r2SCAN+U run on Cu2MnSbO4 (P-3m1, No. 164) finished: Fermi-level DOS projected onto Cu 3d orbitals (per eV per Cu atom) = 0.22, Fermi-level DOS projected onto Mn 3d orbitals (per eV per Mn atom) = 0.34, Fermi-level DOS projected onto Sb 5s orbitals (per eV per Sb atom) = 0.21, Fermi-level DOS projected onto Sb 5p orbitals (per eV per Sb atom) = 0.008, Fermi-level DOS projected onto O 2p orbitals (per eV per O atom) = 0.26
DFT-r2SCAN run on La3Ni4Al7 (C2/m, No. 12) finished: Fermi-level DOS projected onto La 5d orbitals (per eV per La atom) = 0.63, Fermi-level DOS projected onto La 4f orbitals (per eV per La atom) = 0.068, Fermi-level DOS projected onto Ni 3d orbitals (per eV per Ni atom) = 0.37, Fermi-level DOS projected onto Al 3p orbitals (per eV per Al atom) = 0.36
DFT-r2SCAN run on Sc2ZrCu3 (Cmmm, No. 65) finished: Fermi-level DOS projected onto Sc 3d orbitals (per eV per Sc atom) = 0.81, Fermi-level DOS projected onto Zr 4d orbitals (per eV per Zr atom) = 1.41, Fermi-level DOS projected onto Cu 3d orbitals (per eV per Cu atom) = 0.14
DFT-r2SCAN run on Cr5N6 (P63/mcm) finished: Fermi-level DOS projected onto Cr 3d orbitals (per eV per Cr atom) = 0.018, Fermi-level DOS projected onto N 2p orbitals (per eV per N atom) = 0.003
DFT-r2SCAN run on CaAuIn4 (Cmcm) finished: Fermi-level DOS projected onto Ca 3d orbitals (per eV per Ca atom) = 0.24, Fermi-level DOS projected onto Au 5d orbitals (per eV per Au atom) = 0.052, Fermi-level DOS projected onto In 5s orbitals (per eV per In atom) = 0.074, Fermi-level DOS projected onto In 5p orbitals (per eV per In atom) = 0.22
r2SCAN+rVV10 run on Sn3Bi (P4/mmm, No. 123) finished: Fermi-level DOS projected onto Sn 5s orbitals (per eV per Sn atom) = 0.086, Fermi-level DOS projected onto Sn 5p orbitals (per eV per Sn atom) = 0.45, Fermi-level DOS projected onto Bi 6s orbitals (per eV per Bi atom) = 0.040, Fermi-level DOS projected onto Bi 6p orbitals (per eV per Bi atom) = 0.57
DFT-r2SCAN run on LaYMgZn (P4mm, No. 99) finished: Fermi-level DOS projected onto La 5d orbitals (per eV per La atom) = 1.43, Fermi-level DOS projected onto La 4f orbitals (per eV per La atom) = 0.12, Fermi-level DOS projected onto Y 4d orbitals (per eV per Y atom) = 1.31, Fermi-level DOS projected onto Zn 3d orbitals (per eV per Zn atom) = 0.022
DFT-r2SCAN run on BaMgIrSi (P4/nmm, No. 129) finished: Fermi-level DOS projected onto Ba 5d orbitals (per eV per Ba atom) = 0.55, Fermi-level DOS projected onto Ir 5d orbitals (per eV per Ir atom) = 0.17, Fermi-level DOS projected onto Si 3p orbitals (per eV per Si atom) = 0.16